2H-WSe2 (P63/mmc) with As on 6.25% of the Se sites (2.0×10²¹ cm⁻³), bulk layered crystal, periodic array of neutral dopants, at the undoped r2SCAN+rVV10 lattice, no spin-orbit coupling | TASK on r2SCAN+rVV10 geometries (remark: the same calculation in HSE06 missed its lab check; the sampled k-points may miss some valleys) | hole conductivity effective mass 0.840 m_e | unscreened plasma frequency 1.82 eV